Simulation summary

Crystal & Symmetry & Case & Theory & Remark & Result \\
\hline
Nb4CoAs & P4/mcc & - & r²SCAN & - & lattice constant a 6.208 Å; unit-cell parameter c 5.079 Å; mass density 8.576 g/cc; average nearest-neighbor distance 2.563 Å; minimum nearest-neighbour distance 2.539 Å \\
PtCuAl & F-43m & (110) surface, 8.2 Å film & vdW-DF-cx & - & density of states within about 0.2 eV of the Fermi energy 0.390 states/eV per atom \\
stannite-type Cu2ZnSnS4 & - & Cu-site Hf (HfCu), 1/10 substitution & HSE & - & calculated E_LUMO − E_HOMO 0.000 eV \\
tetragonal Ni2AuCu & P4mm, #99 & - & EAM (force field) & without LO-TO splitting & highest-frequency Γ mode without LO–TO splitting 256 cm⁻¹ \\
Sc2AuGa3 & P3m1 & - & PET-OMAD-S (machine-learned potential) & - & elastic constant C44 63.18 GPa; Poisson's ratio (Hill) 0.259; longitudinal acoustic velocity (polycrystalline average) 4.621 km/s; transverse elastic wave velocity in the polycrystal 2.636 km/s; Debye temperature (elastic) 334.1 K \\
trigonal Y3NiIn5 & P31m, #157 & - & HISS & - & density of states within about 0.4 eV of the Fermi energy 0.267 states/eV per atom \\
La2PdZnAs2O2 & P-4m2 & neutral Pd-on-As antisite, 32-atom cell & GGA-PBEsol & - & density of states within about 0.4 eV of the Fermi energy 0.376 states/eV per atom \\
trigonal Ca2CdI6 & P-31m, #162 & neutral I vacancy (VI), 27 atoms per supercell, pure elements as reference & rVV10 & - & E_f 3.2 eV \\
rhombohedral Hf2InC & R3m, #160 & (11-20)-oriented surface, 4.9 Å thick layer & r2SCAN+SOC & doubtful: it includes the strain energy of another functional's geometry & γ_surf 2.3 J/m^2 \\
Ta2Re4W & C2/m & - & PET-OMAD-S (machine-learned potential) & - & transverse elastic wave velocity in the polycrystal 2.341 km/s; Debye temperature (elastic) 313.6 K \\
tetragonal Mg2ZnO3 & P4_2/mmc, #131 & Zn-site Cd (CdZn), 1/8 substitution & r2SCAN+SOC & - & calculated maximum bandgap in the neighbourhood of the Fermi energy 2.378 eV; calculated E_LUMO − E_HOMO 2.378 eV \\
monoclinic AlGa3S6 & Cm, #8 & - & r2SCAN+D3(BJ) & doubtful: it includes the strain energy of another functional's geometry & formation energy referenced to the I41md phases of Ga2S3 and Al2S3 1.663 meV atom⁻¹ \\
Pt3Au2Cu4 & C2/m & - & BEEF-vdW & - & calculated band-gap energy 0.0 eV \\
Pt8Al & - & film with its surfaces parallel to the (100) planes, thickness ≈ 8 Å, indexed as {110} in the underlying cubic cell, Ni substituted for the outermost Pt & GGA-PBEsol & - & workfunction 4.5 eV \\
tetragonal Ti2NbMn3 & P4/mmm, #123 & neutral Nb vacancy (VNb), 24 atoms per supercell, pure elements as reference & MACE-MPA-0 (machine-learned potential) & - & E_f 3.4 eV \\
L10 CoPt & - & Pt-site Rh (RhPt), 1/16 substitution & GGA-PBEsol & - & lattice constant a 2.654 Å; unit-cell parameter c 3.667 Å; average bond length at the dopant site (12 nearest neighbors) 2.617 Å; atomic volume change ΔΩ/Ω0 -0.323 % \\